Computed values

formula	system	functional	remark	result
bare C54-TiSi2(001)	reaction RuCpEt(CO)2 → C9H9O2Ru* + H* (by C-H scission; RuCpEt(CO)2 = dicarbonyl(cyclopentadienyl)(ethyl)ruthenium), 1.57 nm² cell	r2SCAN+rVV10	not checked against measurements; the product is barely a minimum; the slab has a lower form	reaction energy to the adsorbed products, relative to the separated reactants -1.97 eV
SiBr4* → SiBr3* + Br* on the Si-terminated (10-11) surface of hexagonal MoSi2	-	rev-vdW-DF2	not checked against measurements; the surface itself rearranges	reaction energy relative to isolated adsorbed species, without coadsorbate interactions -1.10 eV
otherwise clean Si(001)-2×1	reaction I* + H* → HI(g) (recombinative desorption) at neighbouring atoms of two dimers in one row (Si-I and Si-H), 2.36 nm² cell	HSE06-D3(BJ)//r2SCAN+rVV10	not checked against measurements; a bare dimer is flat rather than buckled in some state; the reference surface relaxed to a lower form	reaction energy with products at infinite separation 2.88 eV
clean Ru(0001)	reaction Ru(dmpd)2 → C14H21Ru* + H* (by C-H scission; Ru(dmpd)2 = bis(2,4-dimethylpentadienyl)ruthenium) at a full inhibitor layer of acetic acid (bound by AcOH → C2H3O2* + ½ H2; 7.6 per nm²), less one molecule per cell,, surface cell area 1.57 nm²	rev-vdW-DF2//r2SCAN+rVV10	not checked against measurements; a product has no bond to the surface, and might desorb	reaction energy to the adsorbed products, relative to the separated reactants 0.72 eV
amorphous Al2O3 surface with an OH density of 7.2 nm⁻²	reaction O-H* + AlMe2(OiPr) → O-AlMe2* + iPrOH (AlMe2(OiPr) = isopropoxodimethylaluminium) at a full inhibitor layer of aniline (bound by aniline + OH* → C6H6N* + H2O; 4.5 per nm²), surface cell area 1.11 nm²	rev-vdW-DF2//r2SCAN+rVV10	not checked against measurements; one patch of a glass that a learned potential made; the slab has a lower form	reaction energy to the adsorbed products, relative to the separated reactants -0.38 eV; net reaction energy with reactants and products at infinite separation -0.34 eV
model native oxide of Cu: Cu2O(100), bridging OH coverage 5.6 per nm²	reaction C4H12NOSi* + H2O → C4H13NOSi + OH* at a full inhibitor layer of bis(dimethylamino)dimethylsilane (bound by SiMe2(NMe2)2 + H* → SiC4H12N* + C2H7N; 1.4 per nm²), surface cell area 1.43 nm²	HSE06-D3(BJ)//r2SCAN+rVV10	r2SCAN+rVV10 missed its lab check on layers' densities and losses	reaction energy to the adsorbed products, relative to the separated reactants 1.25 eV; net reaction energy with reactants and products at infinite separation 1.03 eV; desorption energy of the gaseous by-product -0.22 eV
reaction Al(dmap)(CH3)2* → Al(CH3)2* + dmap* on Al/Ni-terminated NiAl(110)	dmap: 1-dimethylamino-2-propoxide	optB88-vdW//rev-vdW-DF2	this method puts whole depositions too far uphill	reaction energy relative to isolated adsorbed species, without coadsorbate interactions 0.46 eV
reaction CHOH* → CH* + OH* on Ir(111) precovered with 7.8 CH per nm²	supercell area of 1.03 nm²	optB88-vdW//rev-vdW-DF2	not checked against measurements	reaction energy relative to isolated adsorbed species, without coadsorbate interactions 0.05 eV